Computed values

formula  space group  method  result
Po3TeSe8  C2  r2SCAN+D3(BJ)  volumetric mass density 6.570 g/cm3; ⟨dNN⟩ 2.533 Å; length of lattice vector a 10.81 Å; b 8.180 Å; unit-cell edge length c 7.934 Å; conventional unit-cell parameter β 92.37 °
GeIn4STe6  P-3m1  r2SCAN+rVV10  volumetric mass density 6.258 g/cm3; ⟨dNN⟩ 2.879 Å; length of lattice vector a 4.181 Å; unit-cell edge length c 23.31 Å; mean distance between the indium site and the 6 closest atoms 2.948 Å
chalcopyrite BeSiAs2  I-42d  r2SCAN  volumetric mass density 4.099 g/cm3; ⟨dNN⟩ 2.283 Å; length of lattice vector a 5.334 Å; unit-cell edge length c 10.65 Å; average distance d_avg from As to the 4 nearest atoms 2.309 Å
HgCd5S3Se3  P3m1  HSE06  volumetric mass density 5.559 g/cm3; ⟨dNN⟩ 2.592 Å; length of lattice vector a 4.256 Å; unit-cell edge length c 20.87 Å; mean distance between the cadmium site and the 4 closest atoms 2.613 Å
Cu4Cd  I4/m  r2SCAN  volumetric mass density 9.278 g/cm3; ⟨dNN⟩ 2.540 Å; length of lattice vector a 5.918 Å; unit-cell edge length c 3.747 Å; mean distance between the cadmium site and the 12 closest atoms 2.671 Å
HfCd6O8  Fm-3m  r2SCAN  volumetric mass density 7.875 g/cm3; ⟨dNN⟩ 2.231 Å; length of lattice vector a 9.388 Å; average distance d_avg from Cd to the 6 nearest atoms 2.356 Å
SnMg3CaN4  Cm  r2SCAN  volumetric mass density 3.857 g/cm3; ⟨dNN⟩ 2.090 Å; length of lattice vector a 11.47 Å; b 3.412 Å; unit-cell edge length c 8.365 Å; conventional unit-cell parameter β 130.8 °
Mn2CoMoO6  R3  PBEsol  volumetric mass density 6.477 g/cm3; ⟨dNN⟩ 1.913 Å; length of lattice vector a 4.696 Å; unit-cell edge length c 14.53 Å; mean distance between the cobalt site and the 6 closest atoms 1.999 Å
Pd2P4S11O  P2  r2SCAN  volumetric mass density 3.012 g/cm3; ⟨dNN⟩ 1.999 Å; length of lattice vector a 5.139 Å; b 5.210 Å; unit-cell edge length c 14.55 Å; conventional unit-cell parameter β 93.28 °
Mo4NbTi  P-3m1  r2SCAN  volumetric mass density 9.100 g/cm3; ⟨dNN⟩ 2.725 Å; length of lattice vector a 4.454 Å; unit-cell edge length c 5.571 Å; mean distance between the titanium site and the 8 closest atoms 2.751 Å
Si3Se4  C2/m  r2SCAN  volumetric mass density 4.493 g/cm3; ⟨dNN⟩ 2.550 Å; length of lattice vector a 14.24 Å; b 3.630 Å; unit-cell edge length c 6.374 Å; conventional unit-cell parameter β 116.2 °
Ga3InAs3P  Pm  r2SCAN  volumetric mass density 5.129 g/cm3; ⟨dNN⟩ 2.430 Å; length of lattice vector a 6.648 Å; b 4.037 Å; unit-cell edge length c 6.993 Å; conventional unit-cell parameter β 90.09 °